Compound, Space group, Method, Long-wavelength refractive index, High-frequency dielectric constant, RI at 589 nm, Birefringence Δn at long wavelengths, Birefringence Δn at 589 nm, Direct absorption edge (α = 1 μm⁻¹) [eV]
K2ReBr4F2, C2/m, r²SCAN+rVV10 shifted to the HSE06 gap, 1.84, 3.37, 1.89, 0.229, 0.279, 2.85